Computed values

We ran PBEsol on TiAl3-type TaGa₃ and found that its density of states within about 0.2 eV of the Fermi level is 0.194 states/eV per atom, its mean Fermi velocity is 3.753 10⁵ m/s, its shear modulus (Hill average) is 86.84 GPa, its Young's modulus (Hill average) is 216.4 GPa, its elastic constant C11 is 247.9 GPa and its elastic constant C12 is 115.0 GPa.
When CsI (space group Fm3̄m) is calculated with LDA, the calculated smallest direct gap is 3.839 eV. Experimentally, CsI (Pm-3m) has a band gap of 6.2 eV.
When GaAlP₂ (space group P4̄m2) is calculated with r2SCAN, the volume is 20.4 Å³/atom.
We ran PET-OMat-S (machine-learned potential) on A15 Nb3Ga (space group Pm-3n) and found that its highest zone-centre vibration of the computed cell is 186.8 cm⁻¹.